| Crystal | Space group | Case | Functional | Remark | Result |
|---|---|---|---|---|---|
| kagome-staircase Ni₃V₂O₈ | - | - | r²SCAN+U | without scattering by spins | lattice thermal conductivity along a at 300 K by the Boltzmann equation in r2SCAN+U 12.93 W/(m K); lattice thermal conductivity along b at 300 K by the Boltzmann equation in r2SCAN+U 10.59 W/(m K); lattice thermal conductivity along c at 300 K by the Boltzmann equation in r2SCAN+U 13.94 W/(m K); lattice thermal conductivity in its best direction at 300 K by the Boltzmann equation in r2SCAN+U 13.94 W/(m K); mean lattice thermal conductivity with one isotope of each element at 300 K by the Boltzmann equation in r2SCAN+U 12.59 W/(m K) |
| ErMgAg | P6̄2m | - | linear response in r²SCAN | - | electron-phonon coupling λ 0.43 |
| rock-salt NbC | Fm-3m | - | PBEsol | - | phonon-limited resistivity at 300 K along the best direction 17.60 μΩ cm; ratio of the highest to the lowest resistivity by direction 1.00; phonon-limited resistivity at 77 K by Ziman's formula 1.89 μΩ cm; rise of the phonon-limited resistivity with temperature at 300 K 0.416 % per K; Drude lifetime of the electrons at 300 K 4.8 fs; plasma energy in PBEsol 7.58 eV |
| SrAgBi | P6₃/mmc | - | Meep, on r²SCAN | - | wire-grid extinction ratio at 248 nm 21.7 dB; wire-grid transmittance at 248 nm 44 % |
| MoPt₂ | Immm | (110) facet | r²SCAN+rVV10 | - | surface energy 2.55 J/m2 |
| Rh5Pt4 | I4/mmm | (301) surface | r²SCAN | - | surface energy 1.94 J/m2 |
| Ni₂Bi₃ | P6₃/mmc | - | r²SCAN, intrinsic part, bands filled at 300 K | - | spin Hall conductivity in r2SCAN 497 ħ/e S/cm; spin Hall conductivity in r2SCAN with the spin along its own flow 114 ħ/e S/cm |
| Fe₁₃O₁₅ | P1̄ | - | r²SCAN+U | - | density 5.43 g/cm³; energy above competing phases 51 meV/atom |